DFT results

compound	space group	system	functional	result
Mg1 Rh4 Sc1	F-43m, no. 216	substitutional Cd impurity at the Mg site (Cd_Mg), site fraction 1/4	r2SCAN+rVV10	average DOS within approximately ±0.4 eV of the Fermi level 0.835 states/eV per atom
Mg2VO4	Fd-3m	Re substituting for Mg, 1 in 8	r²SCAN	average DOS within approximately ±0.4 eV of the Fermi level 0.222 states/eV per atom; DOS spin polarization near E_F 97.00 %; net μ_spin per cell 9 Bohr magnetons; largest atomic spin magnetic moment 1.660 Bohr magnetons